First-principles data

Task: estimate the DFT (r2SCAN) result for the (201) surface of Sc4S3 (space group Cmmm).
Answer: adsorption energy of whole NH3 in r2SCAN -0.90 eV

Task: estimate the DFT (r2SCAN) result for the S<sub>32</sub>Zr<sub>23</sub>(001) surface (space group P1).
Answer: adsorption energy of whole NH3 in r2SCAN -1.08 eV

Q: What does DFT (r2SCAN) give for the (001) surface of Eu2Si (space group Pnma)?
A: The adsorption energy of whole NH3 in r2SCAN is -0.69 eV.

Q: What does DFT (r2SCAN) give for the (111) surface of Co2AlB2 (space group Cmmm)?
A: The adsorption energy of whole NH3 in r2SCAN is -0.96 eV.

Q: What does DFT (r2SCAN) give for the BaBi<sub>3</sub>Ca(101) surface (space group Pnna)?
A: The adsorption energy of whole NH3 in r2SCAN is -0.89 eV.

Q: What does DFT (r2SCAN) give for the AsSc<sub>3</sub>Te<sub>2</sub>(01-12) surface (space group R-3m)?
A: The adsorption energy of whole NH3 in r2SCAN is -1.15 eV.

Q: What does DFT (r2SCAN) give for the (110) surface of Mg17GaAl11 (space group Cm)?
A: The adsorption energy of whole NH3 in r2SCAN is -0.92 eV.

Q: What does DFT (r2SCAN) give for the half-Heusler BiCoHf(110) surface?
A: The adsorption energy of whole NH3 in r2SCAN is -1.27 eV.

Task: estimate the DFT (r2SCAN) result for the SnZn<sub>2</sub>Zr(111) surface (space group P4/mmm).
Answer: adsorption energy of whole NH3 in r2SCAN -1.00 eV

Task: estimate the DFT (r2SCAN) result for the (10-1) surface of CuNbTe2 (space group P21/m).
Answer: adsorption energy of whole NH3 in r2SCAN -0.90 eV

Q: What does DFT (r2SCAN) give for the CoCu<sub>3</sub>Ga<sub>6</sub>(11-20) surface (space group P3m1)?
A: The adsorption energy of whole NH3 in r2SCAN is -0.60 eV.

Task: estimate the DFT (r2SCAN) result for the CNb<sub>3</sub>Si(130) surface (space group Cmcm).
Answer: adsorption energy of whole NH3 in r2SCAN -1.07 eV

Task: estimate the DFT (r2SCAN) result for the C<sub>3</sub>Sc<sub>2</sub>Ta<sub>2</sub>(31-1) surface (space group C2/m).
Answer: adsorption energy of whole NH3 in r2SCAN -0.86 eV

Task: estimate the DFT (r2SCAN) result for the (100) surface of LiLa3Te4 (space group I4/mmm).
Answer: adsorption energy of whole NH3 in r2SCAN -0.87 eV

Q: What does DFT (r2SCAN) give for the In<sub>3</sub>ZnZr<sub>2</sub>(131) surface (space group Cmmm)?
A: The adsorption energy of whole NH3 in r2SCAN is -1.12 eV.

Q: What does DFT (r2SCAN) give for the MoSb<sub>2</sub>Se(001) surface (space group P2<sub>1</sub>/c)?
A: The adsorption energy of whole NH3 in r2SCAN is -0.33 eV.